With PBEsol, we obtain for NbTa₂VS₈ [Pmmm, No. 47] (-2% biaxial strain parallel to (001)) a N(E) within ~0.4 eV of EF of 0.559 states/eV per atom, a DOS spin polarization near EF of 7.14 %, a max. atomic spin moment ms of 0.345 Bohr magnetons and an avg. in-plane stress (+ = tension) of -6.326 GPa. With PBEsol, we obtain for vanadium dioxide (VO₂) [I4/mmm, No. 139] (+1% axial strain in the [001] direction) a N(E) within ~0.4 eV of EF of 0.479 states/eV per atom, a DOS spin polarization near EF of 53.36 %, a max. atomic spin moment ms of 0.712 Bohr magnetons, an E(ε) − E(0) of 0.311 meV/atom and a uniaxial stress (tension positive) of 0.490 GPa. With PBEsol, we obtain for Si₆Ge₅Sn [P3m1, No. 156] (+1% axial strain in the [0001] direction) a N(E) within ~0.4 eV of EF of 0.085 states/eV per atom, an E(ε) − E(0) of 1.007 meV/atom and a uniaxial stress (tension positive) of 1.422 GPa. Calculations on iron dioxide (FeO₂) [Fd-3m, No. 227] with r²SCAN yield a N(E) within ~0.4 eV of EF of 0.484 states/eV per atom, a DOS spin polarization near EF of -99.87 % and a max. atomic spin moment ms of 1.874 Bohr magnetons. Calculations on AlNb₃C₂ [P6₃/mmc, No. 194] (-1% axial strain in the [0001] direction) with PBEsol yield a N(E) within ~0.4 eV of EF of 0.299 states/eV per atom, an E(ε) − E(0) of 1.105 meV/atom and a uniaxial stress (tension positive) of -2.857 GPa. With WC, we obtain for NbTa₄HfC₆ [P3m1, No. 156] a N(E) within ~0.4 eV of EF of 0.305 states/eV per atom. With PBE, we obtain for NbTaN₂ [P-6, No. 174] a N(E) within ~0.4 eV of EF of 0.126 states/eV per atom. With PW91, we obtain for Ni₂CoPtSi₈ [R3m, No. 160] (under 6 GPa) a N(E) within ~0.4 eV of EF of 0.227 states/eV per atom.